First-principles data

- Zr(CH₃)Cl₃ at Al-terminated ZrAl₃(110) (D0₂₃ phase): r²SCAN+rVV10//rev-vdW-DF2 (remark: the same calculation in rev-vdW-DF2 missed its lab check) formation energy ΔEf with respect to solid zirconium and gaseous CH₄, HCl and H₂ -6.27 eV
- silicon vacancy near the interface of HfO₂/SiO₂ on the (110) surface of Si, 2.8 Å into the Si from interface 1, the upper (110) face of Si against SiO2, at a site bonded to 4 Si, Fermi level at the VBM of Si, against Si: HISS (remark: one site in one model; includes a wider rearrangement of the stack; not checked against measurements) formation energy of the +1 charge state 2.82 eV
- interstitial H in the Si₂N₂O/Si(001) interface region, 0.4 Å into the amorphous Si2N2O from interface 2, bonded to 1 N at charge +1, bonded to 1 N at charge -1, Fermi level at the VBM of Si, against H2 molecules: HSE (remark: one site in one model; the H stays a proton, with its electrons on the stack's own atoms; not checked against measurements) formation energy of the 0 charge state 0.63 eV, formation energy of the -1 charge state 1.53 eV
- SiH₃SiH₂ adsorbate on Rh(211) predosed with 1.7 hfac per square nanometre, 1.78 nm² cell, hfac: hexafluoroacetylacetonate: rev-vdW-DF2 (remark: this method missed its lab check on clean surfaces; the layer rearranges into a higher form than its reference, and a lower one may exist; an adsorbate has partly split; an adsorbed state may be short-lived; the layer has a lower arrangement that the search missed; the search may have missed a lower arrangement of the layer) ΔEf [SiH₄(g)/H₂(g) reference] -2.73 eV
- cyclo[CCCHCHCH] on Al/Cu-terminated (101)-oriented theta-CuAl₂: RPBE//rev-vdW-DF2 (remark: the same calculation in rev-vdW-DF2 missed its lab check) ΔEf [CH₄(g)/H₂(g) reference] 7.57 eV
- CoCl adsorbed on the mixed aluminum/cobalt-terminated (110) face of CoAl already covered with 6.6 CH₃ species per square nanometer, 0.91 nm² cell: r²SCAN+rVV10//rev-vdW-DF2 (remark: the same calculation in rev-vdW-DF2 missed its lab check on clean surfaces; the slab's lower magnetic state isn't used) formation energy relative to Co(s), HCl(g) and H₂(g) 0.17 eV
- SiHI2 adsorbed on Si-terminated tetragonal MoSi2(112) precovered with 8.1 Cl per nm², 1.24 nm² cell: optB88-vdW//rev-vdW-DF2 (remark: the same calculation in rev-vdW-DF2 missed its lab check on clean surfaces; the surface itself rearranges; the layer rearranges into a higher form than its reference, and a lower one may exist; the layer has a lower arrangement that the search missed; may include a further rebuilding of the surface) formation energy E_f with respect to gaseous HI, SiH₄ and H₂ -1.11 eV
- an O vacancy in amorphous Sn-Zn oxide (Sn:Zn = 1:1), mean over 14 sites with 2 Sn + 1 Zn around the O site, Fermi level at the conduction band minimum, against ½O2: HSE (remark: a learned potential made the glass; not checked against measurements) energy required to form the defect in charge state +2 3.36 eV
- Ni(CH2CHCH2)Cp adsorbed on Si-terminated NiSi2(111) precovered with 5.2 H per nm², 1.15 nm² cell: r²SCAN+rVV10//rev-vdW-DF2 (remark: the same calculation in rev-vdW-DF2 missed its lab check on clean surfaces) E_f vs. gas-phase Ni(CH2CHCH2)Cp -1.76 eV, ΔE_ads relative to the clean surface (positive = weaker adsorption) 0.18 eV
- an O vacancy near the interface of orthorhombic Hf0.5Zr0.5O2(100) on amorphous Al2O3, 0.1 Å into the amorphous Al2O3 from interface 2, at a site bonded to 2 Al + 1 Hf + 1 Zr, Fermi level at the VBM of orthorhombic Hf0.5Zr0.5O2, against O2 molecules: HISS (remark: one site in one model; a lower structure may be missing; not checked against measurements) formation energy of the +2 charge state -3.60 eV
- Ta(CH3)(NH)Cl adsorbed on N-terminated ε-TaN(10-11): optB88-vdW//rev-vdW-DF2 (remark: the same calculation in rev-vdW-DF2 missed its lab check; some starts fell apart, so it may be short-lived) energy of formation from Ta(s), CH₄(g), HCl(g), NH₃(g) and H₂(g) -4.09 eV
- C2H5 adsorbed on Ir(111) precovered with 1.9 (Cp) per nm², 1.61 nm² cell: r²SCAN+rVV10//rev-vdW-DF2 (remark: the same calculation in rev-vdW-DF2 missed its lab check on clean surfaces; the layer has a lower arrangement that the search missed) ΔEf [CH₄(g)/H₂(g) reference] 0.78 eV
- atomic H adsorbed on Ru(10-15) precovered with 1.2 cymene per nm², 1.69 nm² cell, cymene: p-cymene: RPBE//rev-vdW-DF2 (remark: the same calculation in rev-vdW-DF2 missed its lab check on clean surfaces) E_form (ref. H₂(g)) -0.74 eV
- CH₃CH(CH₃)NCHCH adsorbed on the (100) facet of NiAl with Al as the terminating layer: rev-vdW-DF2 (remark: this method missed its lab check) formation energy E_f with respect to gaseous CH₄, NH₃ and H₂ 2.48 eV
- vacancy on the Si site near the Al₂O₃-on-4H-SiC(0001) interface, 3.3 Å into the 4H-SiC from interface 1, the Si face, (0001), of 4H-SiC against Al2O3, at a site bonded to 4 C, Fermi level at the VBM of 4H-SiC, against Si: HSE (remark: one site in one model; the defect moves or rebonds away from this site; not checked against measurements) formation energy of the +2 charge state 3.90 eV, formation energy of the +1 charge state 5.29 eV, formation energy of the 0 charge state 7.40 eV
- an O vacancy near the interface of SiO2 on the polar faces of 4H-SiC (model 3), 1.1 Å into the amorphous SiO2 from interface 1, the Si face, (0001), of 4H-SiC against SiO2, at a site bonded to 2 Si, Fermi level at the VBM of 4H-SiC, against O2 molecules: HSE (remark: one site in one model; not checked against measurements) formation energy of the +2 charge state 4.73 eV, formation energy of the +1 charge state 5.52 eV, formation energy of the 0 charge state 6.04 eV, formation energy of the -1 charge state 9.59 eV
- single O₂ molecule in an interstitial position in amorphous 1:1 In-Zn oxide, mean over sites beside voids, Fermi level at the conduction band minimum, against O2 gas: HISS (remark: a learned potential made the glass; not checked against measurements, and a related check on crystals missed; without dispersion) energy required to form the defect in charge state 0 1.44 eV
- CHCHN on the Co/Si-terminated (110) surface of CoSi₂: optB88-vdW//rev-vdW-DF2 (remark: the same calculation in rev-vdW-DF2 missed its lab check) formation energy E_f with respect to gaseous CH₄, NH₃ and H₂ 1.85 eV
- N_O near the a-Al₂O₃/a-InGa₃Zn₂O₈ interface, 1.2 Å into the amorphous Al2O3 from interface 1, at a site bonded to 2 Al + 1 Ga, Fermi level at the VBM of amorphous InGa3Zn2O8, against N2 molecules and O2 molecules: HISS (remark: one site in one model; not checked against measurements) formation energy of the 0 charge state 5.05 eV, formation energy of the -1 charge state 7.76 eV
- atomic H adsorbed on Ru/Si-terminated CsCl-type RuSi(110) precovered with 10.3 H per nm², 0.97 nm² cell: optB88-vdW//rev-vdW-DF2 (remark: the same calculation in rev-vdW-DF2 missed its lab check on clean surfaces; an adsorbed state may be short-lived) E_form (ref. H₂(g)) 0.01 eV, ΔE_ads relative to the clean surface (positive = weaker adsorption) 0.20 eV
- Ga at the Si site near the Si₃N₄-on-Al₀.₂₅Ga₀.₇₅N polar-face interfaces, 5.6 Å into the amorphous Si3N4 from interface 1, the metal face, (0001), of Al0.25Ga0.75N against Si3N4, at a site bonded to 4 N, Fermi level at the VBM of Al0.25Ga0.75N, against α-Ga and Si: r²SCAN (remark: one site in one model; includes a wider rearrangement of the stack; not checked against measurements) formation energy of the +1 charge state 0.99 eV
- SiBrN(CH3)2 adsorbed on Si-terminated Mo5Si3(110): r²SCAN+rVV10//rev-vdW-DF2 (remark: the same calculation in rev-vdW-DF2 missed its lab check) E_form relative to CH₄, NH₃, SiH₄, HBr and H₂ gases -0.41 eV
- C_Si in the vicinity of the SiO₂/Si₃N₄ heterointerface, 1.8 Å into the amorphous SiO2 from interface 2, at a site bonded to 1 N + 3 O, Fermi level at the VBM of amorphous Si3N4, against graphite and Si: HISS (remark: one site in one model; includes a wider rearrangement of the stack; not checked against measurements) formation energy of the 0 charge state 4.20 eV
- extra O atom at an interstitial site near the amorphous HfO₂/amorphous SiO₂ interface, 1.0 Å into the amorphous HfO2 from interface 2, bonded to 2 Hf + 1 O at charge +2, bonded to 2 Hf + 1 Si at charge -2, Fermi level at the VBM of amorphous HfO2, against O2 molecules: HSE (remark: one site in one model; not checked against measurements) formation energy of the +2 charge state -1.61 eV, formation energy of the +1 charge state 0.02 eV